We ran harmonic transition-state theory on r²SCAN+rVV10//rev-vdW-DF2 on the reaction Rh(MeCp)(chd)* + O* → Rh(cyclo[C(CH2)CHCHCHCH])(chd)* + OH* on Rh(111) (chd: 1,3-cyclohexadiene) (remark: the same calculation in rev-vdW-DF2 missed its lab check on barriers; the slab's lower magnetic state isn't used) and found that its log10 k_fwd (s⁻¹ per site, unit coverages) at 200 °C is 2.1, its log10 k_fwd (s⁻¹ per site, unit coverages) at 300 °C is 3.9, its log10 k_fwd (s⁻¹ per site, unit coverages) at 400 °C is 5.2 and its log10 of the reverse rate constant in s⁻¹ at 300 °C, per site at unit coverages is -14.6.